{"compound": "thermal ALD of Cu on Cu(111) from [CuI]3, then SiH4", "system": "doses: 10 Pa for 2 s then 100 Pa for 10 s, with 5 s purges", "method": "a mean-field microkinetic model on optB88-vdW//rev-vdW-DF2 (worse than guessing on published processes)", "remark": "this model missed its lab check; growth may be false or begin too cold, as the functionals may put it too far downhill; self-limited growth", "net Cu loading per cycle at T = 300 °C [atoms/nm²]": 8.6}